Simulation summary

## monoclinic Rh3ScO6 (space group Pc, no. 7)
r²SCAN results
atomic volume: 10.4 Å^3/atom

## chalcopyrite zinc silicon phosphide
LAK results
atomic volume: 19.4 Å^3/atom

## monoclinic tungsten dioxydiiodide (WO2I2) (space group C2/c, no. 15), (100) surface
r2SCAN+D4 results
electron work function: 5.41 eV

## orthorhombic WLaO3 (space group Pnma, no. 62), (121) surface
r²SCAN results
specific surface energy: 1.21 J/m^2

## trigonal SnTiSi (space group P-3m1, no. 164)
r²SCAN results
ΔEf: -0.24 eV atom⁻¹

## ZnAl2SnO6 (space group Cm)
r2SCAN+rVV10 results
net magnetization: 0.00 μB/atom

## NaCaGd2Y3O5Br2Cl4 (space group Cm)
HSE06 results
calculated minimum direct band gap: 0.87 eV
volumetric mass density: 4.23 g/cm3
energy above the lowest-energy combination of other phases: 56 meV/atom

## Zn2SnSb2 (space group Cmcm)
r2SCAN+rVV10 results
ΔEf: -0.03 eV atom⁻¹

## monoclinic Ru2SrSi (space group P21/m, no. 11)
r²SCAN results
ΔEf: -0.40 eV atom⁻¹

## orthorhombic Ga4PdCr6 (space group Cmc21, no. 36), (041) surface
r²SCAN results
specific surface energy: 1.70 J/m^2

## cubic MnNb3 (space group Pm-3n, no. 223)
r²SCAN results
net magnetization: 0.48 μB/atom

## Zn2Ga3Ge5 (space group I4/mmm)
r²SCAN results
ΔEf: 0.24 eV atom⁻¹

## triclinic Mo2Fe4O9 (space group P-1, no. 2)
r2SCANh results
calculated minimum direct band gap: 1.10 eV
volumetric mass density: 5.93 g/cm3

## tetragonal TiPb2O4 (space group P42/mbc, no. 135), (100) surface
r2SCAN+rVV10 results
specific surface energy: 0.58 J/m^2

## hexagonal Mn3CaGe (space group P6/mmm, no. 191)
r²SCAN results
volumetric mass density: 4.43 g/cm3
energy above the lowest-energy combination of other phases: 369 meV/atom
atomization energy per atom: 3.13 eV atom⁻¹
density of states at the Fermi level: 0.40 per eV per atom

## orthorhombic VMgO2 (space group Pmmn, no. 59)
r2SCAN+U results
largest local moment: 2.18 μ_B
saturation magnetization: 0.00 T
energy of the lowest non-ferromagnetic order relative to the ferromagnetic state: -247 meV per magnetic atom